Calculated properties

1. lithium ytterbium oxide, film with its surfaces parallel to the (001) planes, roughly 7 Å in thickness, outermost Yb sites occupied by Y: rMS-RPBEl (remark: 4f levels left out) electron affinity 1.08 eV
2. Sb$_{6}$STe$_{8}$ (space group Cm), freestanding sheet, 2 layers thick: r2SCAN+D3(BJ) (remark: doubtful) electron affinity 4.53 eV
3. Cs$_{2}$ScAgF$_{6}$ (space group Fm$\bar{3}$m), (110) face, film 6.3 angstroms in thickness: PBEsol electron affinity 3.18 eV
4. Mg$_{2}$Ta$_{2}$O$_{7}$ (space group P$\bar{1}$), (010) face, film 15.4 angstroms in thickness: TASK electron affinity 1.73 eV
5. PbCdSnTe3 (space group Imm2), (010) surface, 12.6 Å film: r2SCAN electron affinity 4.15 eV
6. Al$_{3}$BNP$_{3}$ (space group Cm), (010) face, film 3.5 angstroms in thickness: r2SCAN electron affinity 3.42 eV
7. Ga$_{3}$Al$_{2}$PAs$_{4}$ (space group Cm), (010) face, film 8.0 angstroms in thickness: r2SCAN+D3(BJ)-ATM electron affinity 4.04 eV
8. LiBa$_{2}$RuO$_{6}$ (space group Fm$\bar{3}$m), (110) face, film 5.6 angstroms in thickness: HSE06 electron affinity 4.60 eV